We ran GFN1-xTB (tight binding) on Al₄As₃Sb (#160) (+2% strain applied along the [0001] axis) and found that its mean atomic volume is 23 Å3/atom.
When LuF3 (Pm-3m) is calculated with MACE-MPA-0 (machine-learned potential), the mean atomic volume is 19 Å3/atom.